First-principles data

At the LAK on r²SCAN geometries level, a Zn atom (bonded to 4 O; 3.71 Å from the defect) at an O vacancy (charge 0; the missing O was bonded to 3 In and 1 Zn; nearest metals In at 1.4 Å, In at 2.0 Å, In at 2.7 Å, Zn at 2.7 Å and Ga at 3.1 Å) in a-InGaZnO4 cooled at a rate of 3 × 10¹² K/s (remark: such values missed their lab check; a learned potential made the glass; it may ionize in a larger cell) shows a C_Q (e²qQ/h) of ⁶⁷Zn of 17.5 MHz.
According to r2SCAN, a Zn atom (bonded to 4 O; 3.99 Å from the defect) at an O vacancy (charge 0; the missing O was bonded to 1 Ga and 3 Zn; nearest metals Zn at 1.5 Å, Ga at 1.7 Å, Zn at 2.0 Å, Zn at 3.1 Å and Zn at 3.2 Å) in amorphous Ga-Zn oxide (Ga:Zn = 1:2) (remark: such values missed their lab check; a learned potential made the glass) has a C_Q (e²qQ/h) of ⁶⁷Zn of -32.9 MHz and a quadrupolar asymmetry parameter ηQ of 0.46.
According to HSE06 on r²SCAN geometries, a Zn atom (bonded to 4 O; 3.05 Å from the defect) at interstitial H (charge +1; as a hydroxyl; nearest metals Zn at 2.2 Å, Zn at 2.5 Å, Zn at 2.5 Å, In at 2.7 Å and Zn at 3.1 Å) in amorphous multicomponent oxide with In, Ga and Zn cations in a mole ratio of 1:1:2 (remark: such values missed their lab check; a learned potential made the glass; the sign means little, as η is near 1) has a C_Q (e²qQ/h) of ⁶⁷Zn of 15.7 MHz.